Calculated properties

r2SCAN meta-GGA gives orthorhombic SrCaSi (Pnma) (+2% biaxial strain in the (001) plane) a hole mass (harmonic mean over directions) of 0.502 m_e, an energy relative to the unstrained cell of 4.635 meV/atom and a mean in-plane stress, positive in tension of 1.225 GPa. GGA-PBE gives NaYZr2O6 (Amm2) a formation energy of -3.08 eV per atom. r2SCAN meta-GGA gives monoclinic Ge6SiC5 (Cm) a volume of 13.3 Å³ per atom. rev-vdW-DF2 gives WMoTe4 (P-3m1) (+1.5% biaxial strain in the (0001) plane) (remark: doubtful) a mean electron effective mass of 0.54 electron masses.